Computed values

Within DFT (PBE), Al4As3P in P-43m (remark: doubtful: it includes the strain energy of another functional's geometry) is found to have an enthalpy of formation of -0.52 eV atom⁻¹. Within DFT (PBE), the (111) surface of L12 Pt3Mn in Pm-3m (4.5 Å film) is found to have a maximum local spin moment of 4.036 Bohr magnetons. The (100) face of TiVO4 in I-4m2 (5.7 Å thick) was studied in r2SCAN meta-GGA (remark: doubtful), where its ionisation energy equals 5.05 eV. CdHg2STe2 in P3m1 was studied in DFT (PBE), where its a-axis lattice constant equals 4.531 Å, its unit-cell parameter c equals 11.12 Å, its density equals 6.723 g/cm³, its mean nearest-neighbor separation equals 2.733 Å and its shortest interatomic distance equals 2.606 Å.